According to r2SCAN+rVV10, C17H14O3 (space group Cmc21) has a hole mass (along c) of 7.0 m_e. At the DFT (r2SCAN) level, intermetallic Zn5Ga (space group Amm2) shows an electrons per atom (filled shells, Zn 3d) of 10, a band centre from the Fermi level (filled shells, Zn 3d) of -8.05 eV, an electrons per atom (filled shells, Ga 4s) of 1.4, a band centre from the Fermi level (filled shells, Ga 4s) of -6.90 eV, an electrons per atom (filled shells, Ga 4p) of 3.1 and a band centre from the Fermi level (filled shells, Ga 4p) of -4.49 eV. According to DFT (r2SCAN), intermetallic Y5Cu2Ga (space group I4/mcm) has a resistivity times mean free path along worst axis of 21.9 ×10⁻¹⁶ Ω m² and a spin polarisation of current of 1 %. At the DFT (r2SCAN) level, Sr2AlSbS5 (space group Cmc21) shows a theoretical band gap of 1.97 eV. According to DFT (r2SCAN), Hf2TaInC2 (hafnium tantalum indium carbide) (space group P63/mmc) has a field gradient Vzz (C) of 0.27 ×10²¹ V/m² and a field gradient's asymmetry (C) of 0.00. According to r2SCAN+U+rVV10 shifted to the HSE06 gap, Cu2FeI4 (copper iron iodide) (space group I-42m) has a refractive index at long wavelengths of 2.21, an electronic permittivity of 4.89, a refractive index at 589 nm of 2.35, a birefringence at long wavelengths of 0.012, a birefringence at 589 nm of 0.049 and an onset of direct absorption at 1 per μm of 2.53 eV. At the DFT (r2SCAN) level, SrPd(PO4)2 (space group C2/c) shows a shear modulus of 45.4 GPa, a Young's modulus of 115 GPa, a Poisson ratio of 0.26, a density of 4.18 g/cm³, a hydrostatic bulk modulus of 72.1 GPa and a universal anisotropy index of 0.87. According to DFT (r2SCAN), intermetallic Sr3In9Ga2 (space group Immm) has an interband ε2 (3 eV) of 13 and an interband ε2 (5 eV) of 3.3.